DFT results

Calculations on CH3CH2CH2 adsorbate on Ru/Si-terminated RuSi(110) in the CsCl structure with optB88-vdW//rev-vdW-DF2 (remark: the same calculation in rev-vdW-DF2 missed its lab check) yield an E_form using CH4 gas and H2 gas as references of 1.72 eV.
With RPBE//rev-vdW-DF2, we obtain for Cu(CH3CH(CH2)CH3) adsorbed on Al-terminated θ-CuAl2(001) (remark: the same calculation in rev-vdW-DF2 missed its lab check) a formation energy, ΔE_form, using solid Cu, CH4 gas and H2 gas as references of 3.30 eV.